{"formula": "orthorhombic ordered AlP0.25As0.75", "sg": "Pmm2", "xc": "DFT-r2SCAN", "unit-cell parameter a [Å]": 3.977, "unit-cell edge length b [Å]": 7.959, "unit-cell parameter c [Å]": 5.620, "density [g/cc]": 3.394, "mean nearest-neighbor separation [Å]": 2.416, "shortest center-to-vertex distance in the Al coordination polyhedron [Å]": 2.381}
{"formula": "cubic Mg3Cu3P4", "sg": "P-43m", "xc": "DFT (LDA)", "V/N [A^3/atom]": 17}